Computed values

compound; space group; method; computed energy band gap [eV]
Ga3AlNSb2As; Pm; HISS; 0.00